DFT results

1. monoclinic TiNi3Si4 (Pm, no. 6), Ti(i)^{0}, 32-atom simulation cell, with respect to the elemental phases: vdW-DF2 (remark: doubtful: it includes the strain energy of another functional's geometry) formation energy 1.1 eV